DFT results

Task: estimate the r2SCAN ΔSCF on r2SCAN+rVV10 geometries result for a surface Ga atom (bonded to 5 O; 1.7 Å below the adsorbate-free surface's top heavy atom) beside reacted GaMe3 (split into C2H6Ga (on O) and CH3 (on Ga)) on bare (010)-oriented β-Ga2O3 surface (adsorption density 0.73 nm⁻²) (remark: its lab check passed, but had no case like this; the surface is metastable, as it has a lower form; its calibration, in a metal, may not carry over; other products may be lower).
Answer: core-level Ga 2p3/2 binding energy (from the vacuum level of the adsorbate-free surface, calibrated to one measured line) 1123.46 eV

Task: estimate the HSE06 ΔSCF on r2SCAN+rVV10 geometries result for a surface Ga atom (bonded to 3 O, and to N of the adsorbate; 1.1 Å below the adsorbate-free surface's top heavy atom) beside intact adsorbed SiH2(NEt2)2 on amorphous InGaZnO4 with a surface OH density of 6.9 nm⁻² (adsorption density 0.43 nm⁻²) (remark: its lab check passed, but had no case like this; one small patch, and a learned potential made the glass; the surface is metastable, as it has a lower form; its calibration, in a metal, may not carry over; at best metastable, as a reacted form is lower; a bond of the surface opens).
Answer: core-level Ga 2p3/2 binding energy (from the vacuum level of the adsorbate-free surface, calibrated to one measured line) 1122.33 eV

Task: estimate the HSE06 ΔSCF on r2SCAN+rVV10 geometries result for a surface Ga atom (bonded to 3 N, and to Br of the adsorbate; 0.2 Å below the adsorbate-free surface's top heavy atom) beside intact adsorbed HBr on clean GaN(10-10) slab (adsorption density 1.01 nm⁻²) (remark: its lab check passed, but had no case like this; its calibration, in a metal, may not carry over; at best metastable, as a reacted form is lower).
Answer: core-level Ga 2p3/2 binding energy (from the vacuum level of the adsorbate-free surface, calibrated to one measured line) 1122.16 eV